First-principles data

Task: estimate the RPBE result for Ni diffusion in bulk fcc Al (remark: the same calculation in r2SCAN missed its lab check).
Answer: migration barrier of the pair of substitutional Ni and a vacancy on Al sites 0.81 eV and migration barrier of the Ni interstitial or interstitialcy 0.93 eV